Simulation summary

| crystal | symmetry | method | hole-band spin splitting [meV] | coefficient α of the SOC-induced valence-band spin splitting [eV Å] | SOC-induced conduction-band spin splitting [meV] | conduction-band spin-splitting coefficient α [eV Å] |
|---|---|---|---|---|---|---|
| C9H4S4 | C2/c | r²SCAN+SOC | 0.00 | 0.00 | 0.00 | 0.00 |